{"formula": "zinc silicon nitride (ZnSiN2)", "sg": "P3m1, No. 156", "case": "+1% uniaxial deformation along [0001], cell otherwise fixed", "xc": "WC", "theoretical bandgap energy [eV]": 0.64}
{"formula": "BaBeTe2", "sg": "R-3m, No. 166", "xc": "GGA-PBEsol", "remark": "doubtful", "theoretical bandgap energy [eV]": 0.48}